{"formula": "PtLaSbO6 (11-20) surface", "sg": "#149", "case": "7.9 Å thick film", "xc": "vdW-DF2", "E_vac − E_VBM [eV]": 6.33}